DFT results

compound & symmetry & theory & result \\
\hline
rhombohedral Zr$_3$In$_2$OF$_{12}$ & R$\bar{3}$m, #166 & r2SCAN shifted to the HSE06 gap & ordinary index n$_o$ at 589 nm (E ⊥ c) 1.80; n$_c$(589 nm) 1.81 \\
CuCoAlO4 & P4122 & r2SCAN+U shifted to the HSE06 gap & ordinary index n$_o$ at 589 nm (E ⊥ c) 3.24; n$_c$(589 nm) 2.87 \\
triclinic K$_2$TlRuBr$_6$ (potassium thallium ruthenium bromide) & P$\bar{1}$, #2 & r2SCAN+rVV10 shifted to the HSE06 gap & refractive index at 589 nm for light polarized at 56° to a 1.99; refractive index at 589 nm for light polarized at 35° to a 2.23; n(589 nm) at 27° from c 2.32 \\
monoclinic NH$_7$ZnP$_2$O$_8$ & P2$_1$/c, #14 & r2SCAN+rVV10 shifted to the HSE06 gap & n(589 nm) at 3° from c 1.54; refractive index for 589 nm light polarised parallel to the b-axis 1.55; refractive index n for 589 nm light polarised nearly normal to the b–c plane 1.57 \\
monoclinic CdMnPa$_2$O$_8$ (cadmium manganese protactinium oxide) & C2, #5 & r2SCAN shifted to the HSE06 gap & n(589 nm) at 53° from c 2.43; refractive index for 589 nm light polarised parallel to the b-axis 2.44; refractive index at 589 nm for light polarized at 12° to a 2.53 \\
monoclinic Sr$_2$PtRhO$_6$ (strontium platinum rhodium oxide) & C2/m, #12 & r2SCAN shifted to the HSE06 gap & n$_c$(589 nm) 4.24; refractive index for 589 nm light polarised parallel to the b-axis 4.71; n(589 nm) for E ⊥ bc 3.99 \\
monoclinic Cs$_2$Na$_2$ThO$_4$ (cesium sodium thorium oxide) & C2/m, #12 & r2SCAN shifted to the HSE06 gap & n(589 nm) at 3° from c 1.79; refractive index for 589 nm light polarised parallel to the b-axis 1.82; refractive index n for 589 nm light polarised nearly normal to the b–c plane 1.88 \\
La4Al6O15 & C2/c & r2SCAN shifted to the HSE06 gap & refractive index for 589 nm light polarised parallel to the b-axis 1.81; refractive index at 589 nm for light polarized at 27° to a 1.82; n(589 nm) at 31° from c 1.83 \\
rhombohedral NaAcTe$_2$ (sodium actinium telluride) & R$\bar{3}$m, #166 & r2SCAN+rVV10 shifted to the HSE06 gap & ordinary index n$_o$ at 589 nm (E ⊥ c) 2.75; n$_c$(589 nm) 2.62 \\
orthorhombic Cs$_2$MgZnAs$_2$ (cesium magnesium zinc arsenide) & Ibam, #72 & r2SCAN+rVV10 shifted to the HSE06 gap & a-axis refractive index at 589 nm 3.31; refractive index for 589 nm light polarised parallel to the b-axis 2.97; n$_c$(589 nm) 3.35 \\
monoclinic Mo$_4$Nd$_2$TlLiO$_{16}$ & C2/c, #15 & r2SCAN shifted to the HSE06 gap & n(589 nm) at 30° from c 2.17; refractive index for 589 nm light polarised parallel to the b-axis 2.19; refractive index at 589 nm for light polarized at 33° to a 2.21 \\
monoclinic Ti$_2$Ce$_2$SiO$_9$ & C2/m, #12 & r2SCAN+U shifted to the HSE06 gap & n(589 nm, E ⊥ ab) 2.14; a-axis refractive index at 589 nm 2.20; refractive index for 589 nm light polarised parallel to the b-axis 2.22 \\
Sr2MnPdO6 & R-3m & r2SCAN+U shifted to the HSE06 gap & ordinary index n$_o$ at 589 nm (E ⊥ c) 3.23; n$_c$(589 nm) 3.14 \\
RbCoBr2F & P21/m & r2SCAN+U+rVV10 shifted to the HSE06 gap & refractive index n for 589 nm light polarised nearly normal to the b–c plane 1.77; n(589 nm) at 4° from c 1.81; refractive index for 589 nm light polarised parallel to the b-axis 1.85 \\
demicheleite-(Cl) (bismuth thiochloride) & - & r2SCAN+rVV10 shifted to the HSE06 gap & a-axis refractive index at 589 nm 2.73; refractive index for 589 nm light polarised parallel to the b-axis 3.00; n$_c$(589 nm) 2.93 \\
triclinic C$_{11}$H$_{14}$N$_4$O$_9$Zn & P$\bar{1}$, #2 & r2SCAN+rVV10 shifted to the HSE06 gap & index of refraction at 589 nm along a principal axis tilted 38° from b 1.54; refractive index at 589 nm for light polarized at 51° to a 1.78; n(589 nm) at 37° from c 1.84 \\
tetragonal Rb$_2$AlH$_5$ (rubidium aluminum hydride) & P4/mmm, #123 & r2SCAN shifted to the HSE06 gap & ordinary index n$_o$ at 589 nm (E ⊥ c) 1.70; n$_c$(589 nm) 1.75 \\
trigonal SrCd$_2$Sb$_2$ (strontium cadmium antimonide) & P$\bar{3}$m1, #164 & r2SCAN+rVV10 shifted to the HSE06 gap & ordinary index n$_o$ at 589 nm (E ⊥ c) 4.22; n$_c$(589 nm) 4.23 \\
triclinic C$_{30}$H$_{12}$F$_6$N$_2$O$_2$S$_4$ & P$\bar{1}$, #2 & r2SCAN+rVV10 shifted to the HSE06 gap & n(589 nm) at 51° from c 1.75; index of refraction at 589 nm along a principal axis tilted 49° from b 2.21; refractive index at 589 nm for light polarized at 38° to a 6.46 \\
monoclinic BaSr$_2$Al$_2$P$_4$ (barium strontium aluminum phosphide) & C2/m, #12 & r2SCAN+rVV10 shifted to the HSE06 gap & refractive index for 589 nm light polarised parallel to the b-axis 2.99; n(589 nm) at 12° from c 3.00; refractive index at 589 nm for light polarized at 18° to a 3.21 \\
monoclinic ScCmGe$_2$O$_7$ & C2, #5 & r2SCAN shifted to the HSE06 gap & n(589 nm) at 9° from c 1.83; refractive index for 589 nm light polarised parallel to the b-axis 1.87; refractive index n for 589 nm light polarised nearly normal to the b–c plane 1.89 \\
trigonal InGeTaO$_6$ & P$\bar{3}$1c, #163 & r2SCAN shifted to the HSE06 gap & ordinary index n$_o$ at 589 nm (E ⊥ c) 2.11; n$_c$(589 nm) 2.00 \\
orthorhombic cesium metatitanate & Cmcm, #63 & r2SCAN shifted to the HSE06 gap & a-axis refractive index at 589 nm 1.82; refractive index for 589 nm light polarised parallel to the b-axis 1.77; n$_c$(589 nm) 1.73 \\
monoclinic BaHgBe$_2$F$_8$ (barium mercury beryllium fluoride) & C2/m, #12 & r2SCAN shifted to the HSE06 gap & refractive index for 589 nm light polarised parallel to the b-axis 1.47; refractive index at 589 nm for light polarized at 16° to a 1.48; n(589 nm) at 21° from c 1.50 \\
rhombohedral NiScF$_6$ (nickel scandium fluoride) & R$\bar{3}$, #148 & r2SCAN+U shifted to the HSE06 gap & ordinary index n$_o$ at 589 nm (E ⊥ c) 1.62; n$_c$(589 nm) 1.63 \\
monoclinic RbBiBr$_4$ (rubidium bismuth bromide) & C2/c, #15 & r2SCAN+rVV10 shifted to the HSE06 gap & n(589 nm) at 31° from c 2.04; refractive index at 589 nm for light polarized at 49° to a 2.08; refractive index for 589 nm light polarised parallel to the b-axis 2.09 \\
monoclinic C$_{13}$H$_{14}$Cl$_2$N$_4$OZn & P2/c, #13 & r2SCAN+rVV10 shifted to the HSE06 gap & refractive index for 589 nm light polarised parallel to the b-axis 1.72; refractive index at 589 nm for light polarized at 52° to a 1.77; n(589 nm) at 20° from c 1.87 \\
C8HCsN4O2 & P-1 & r2SCAN+rVV10 shifted to the HSE06 gap & index of refraction at 589 nm along a principal axis tilted 44° from b 1.53; n(589 nm) at 38° from c 2.03; index of refraction at 589 nm along a principal axis tilted 49° from b 2.73 \\
rhombohedral Cd$_2$BiSbO$_6$ & R3, #146 & r2SCAN shifted to the HSE06 gap & ordinary index n$_o$ at 589 nm (E ⊥ c) 2.29; n$_c$(589 nm) 2.24 \\
monoclinic AgCuRe$_2$O$_8$ (silver copper rhenium oxide) & C2/m, #12 & r2SCAN+rVV10 shifted to the HSE06 gap & n(589 nm) at 17° from c 2.32; refractive index at 589 nm for light polarized at 38° to a 2.67; refractive index for 589 nm light polarised parallel to the b-axis 3.08 \\
orthorhombic CuScSnTe$_3$ (copper scandium tin telluride) & Cmcm, #63 & r2SCAN+rVV10 shifted to the HSE06 gap & a-axis refractive index at 589 nm 6.01; refractive index for 589 nm light polarised parallel to the b-axis 5.59; n$_c$(589 nm) 5.27 \\
monoclinic Ca$_6$PN$_2$I$_3$ & C2/m, #12 & r2SCAN+rVV10 shifted to the HSE06 gap & refractive index for 589 nm light polarised parallel to the b-axis 2.43; a-axis refractive index at 589 nm 2.43; n(589 nm, E ⊥ ab) 2.46 \\